First-principles data

BaSrBiSbO6 [Cm] by BLYP (remark: doubtful: it includes the strain energy of another functional's geometry) -> alloy formation enthalpy from the C2/m parent compounds Ba2BiSbO6 and Sr2BiSbO6 7.538 meV/atom